At the r2SCAN meta-GGA level, Sc3Ru2In3 (P-62m) shows a volume of 19.7 Å³ per atom.

According to r2SCAN meta-GGA, LaMg2PtSi (I4mm, No. 107) has a volume of 21.6 Å³ per atom.